Computed values

Compound & Space group & Theory & Result \\
\hline
U₂Co₃Si & P6₃/mmc & r²SCAN & mean ε2 of the transitions between bands from 800 to 2500 nm 46.5; mean absorption of a small sphere in water from 700 to 1350 nm 2.7 μm² per μm³; mean absorption of a small sphere in water from 400 to 700 nm 9.4 μm² per μm³ \\
Hf₄BN₃ & P4/mmm & r²SCAN & formation energy -1.63 eV/atom \\